Computed values

formula  symmetry  theory  result
hexagonal ordered Ba1.5Sr1.5SbN  P6_3/mmc  r2SCAN+rVV10  shortest Sr–N bond length 2.58 Å; shortest Ba–N bond length 2.68 Å; shortest Ba–Sb bond length 3.71 Å; shortest Sr–Sb bond length 3.71 Å
orthorhombic PtY4S3  Cmmm  DFT-r2SCAN  DOS(EF) (with SOC) 0.51 per eV per atom; spin-orbit-corrected cohesive energy E_coh 5.79 eV per atom